crystal, system, theory, remark, quadrupole coupling C_Q of ¹⁷O [MHz]
low-density amorphous structure of InGaZnO4 at 4.75 grams per cubic centimetre, "O atom (bonded to 1 In and 2 Zn; 3.06 Å from the defect) at an O vacancy holding two H (charge 0; as two H on metals; the missing O was bonded to 2 In and 1 Zn; nearest metals In at 2.1 Å, In at 2.5 Å, Zn at 2.5 Å, Zn at 2.6 Å and Zn at 3.7 Å)", HSE06 on r2SCAN geometries, such values missed their lab check; a learned potential made the glass, 5.59